Computed values

Within PBEsol, the band of the O-H stretch of hydrogen-bonded OH bonded to Si (the higher in wavenumber of 2 such; one mode per cell) at the reacting site before the step O-Mo(NMe2)3* → O-MoH(NMe2)2* + MeN=CH2 (earlier: Mo(NMe2)4 binds at O-H and loses NMe2 as HNMe2) on α-cristobalite SiO2(101) with 4.9 single silanols per nm² (1.6 nm² cell) (remark: not checked against measurements; rough, from few k-points) is found to have an IR band intensity per simulation cell (sum over both field directions parallel to the surface) of 990 km/mol.